Calculated properties

According to MACE-MPA-0 (machine-learned potential), MnB2VO6 in #148 (+3.38% shear strain between [11-20] and [1-100]) has an energy relative to the unstrained cell of 2.743 meV/atom and a shear stress of 2.663 GPa. At the PET-MAD-S 1.6+D3(BJ) (machine-learned potential) level, stannous oxide in #31 (+0.75% shear strain between [001] and [100]) shows an energy relative to the unstrained cell of 0.068 meV/atom and a shear stress of 0.169 GPa. At the GGA-PBE level, Hg2SeTe in #115 (-4.5% uniaxial strain along [001], other dimensions held) shows an energy relative to the unstrained cell of 11.18 meV/atom and a uniaxial stress, positive in tension of -2.248 GPa. At the SevenNet-0 (machine-learned potential) level, Cs2FCl in #166 (-1.2% biaxial strain in the (0001) plane) shows an energy relative to the unstrained cell of 0.905 meV/atom and a mean in-plane stress, positive in tension of -0.333 GPa. According to GGA-PBEsol, SiTi in Fm-3m (-0.5% biaxial strain in the (001) plane) (remark: doubtful: it includes the strain energy of another functional's geometry) has an energy relative to the unstrained cell of -2.641 meV/atom. According to Tersoff (force field), Ge4Si in Imma (-2.25% biaxial strain in the (010) plane, other dimensions held) has an energy relative to the unstrained cell of 14.82 meV/atom and a mean in-plane stress, positive in tension of -5.026 GPa. According to rVV10, TlGaSSe in P-6m2 (+3% uniaxial strain along [11-20]) has an energy relative to the unstrained cell of 3.776 meV/atom and a uniaxial stress, positive in tension of 1.449 GPa. According to GGA-PBE, LaAgTi2O6 in #123 (+3.6% biaxial strain in the (001) plane) (remark: doubtful) has an energy relative to the unstrained cell of 26.21 meV/atom.